Simulation summary

Formula, Symmetry, Case, Method, Mean density of states in a window of roughly ±0.2 eV centred on E_F [states/eV per atom]
PtCu5, P-62m, -, LDA+SOC, 0.367
MgZrCo, Cmcm, at 6 GPa, GGA-PBEsol, 0.689